Computed values

Zr substituting for Hf in Hf3Ti3GeSi2 (P31m) (1 in 9) was studied in r2SCAN, where its substitutional energy equals -0.16 eV.
Within BEEF-vdW, a cobalt-for-platinum substitution in HfPtNi4 (F-43m) (substitution level 1/4) (remark: doubtful: the run may have ended in a false, metastable or unconverged electronic or spin state) is found to have a substitutional energy of 1.76 eV.
A lead-for-iridium substitution in Cu3Au-type NbIr3 (substitution level 1/24) was studied in PET-OMAD-S (machine-learned potential), where its substitutional energy equals 2.90 eV.
A sulfur-for-phosphorus substitution (site 2 of 2) in Al7P4As3 (R3) (substitution level 1/12) was studied in LDA (remark: doubtful: it includes the strain energy of another functional's geometry), where its substitutional energy equals -0.04 eV.
A magnesium-for-indium substitution (next to 1 As and 3 Sb) in InAlAsSb (P3m1) (substitution level 1/8) was studied in r²SCAN+rVV10, where its substitutional energy equals -0.27 eV.
A gold-for-platinum substitution in Nb6PtAg (Pm-3) (substitution level 1/4) was studied in AM05 (remark: doubtful: it includes the strain energy of another functional's geometry), where its substitutional energy equals 1.19 eV.
An iridium-for-tungsten substitution (8-fold site) in W2As3 (C2/m) (substitution level 1/12) was studied in r²SCAN+SOC (remark: doubtful: it includes the strain energy of another functional's geometry), where its substitutional energy equals 0.11 eV.
Zn substituting for Ga (4-fold site) in Ba2CuGa3Ge4 (C222) (1 in 9) was studied in SevenNet-0 (machine-learned potential), where its substitutional energy equals -0.02 eV.
Within vdW-DF3-opt1, Cd substituting for In in Nb4InGaB2 (P-6m2) (1 in 4) (remark: doubtful: it includes the strain energy of another functional's geometry) is found to have a substitutional energy of 0.65 eV.
Within PET-OMat-S (machine-learned potential), a copper-for-aluminum substitution (site 2 of 2) in Al4Zr2C5 (C2/m) (substitution level 1/12) is found to have a substitutional energy of 2.73 eV.
Within MACE-MPA-0 (machine-learned potential), Ta substituting for Nb in HfNbCS (P-6m2) (1 in 8) is found to have a substitutional energy of -0.08 eV.
A tin-for-indium substitution in Ti2InN (P63/mmc) (substitution level 1/8) was studied in r²SCAN+SOC, where its substitutional energy equals 0.13 eV.
Within HSE06, Si substituting for Ga (4-fold site) in La2Au4AgGa3 (C222) (1 in 9) (remark: doubtful: it includes the strain energy of another functional's geometry) is found to have a substitutional energy of 0.10 eV.
A scandium-for-lanthanum substitution in LaPd4Al (Cmmm) (substitution level 1/6) was studied in PBEsol, where its substitutional energy equals 0.94 eV.
A titanium-for-aluminum substitution in B2 IrAl (Pm-3m) (substitution level 1/16) was studied in PBEsol, where its substitutional energy equals 0.25 eV.
Within PBEsol, a lutetium-for-zirconium substitution (next to 4 Hf, 4 Zn and 4 Zr) in HfZr4Zn3 (P4/mmm) (substitution level 1/16) is found to have a substitutional energy of 0.13 eV.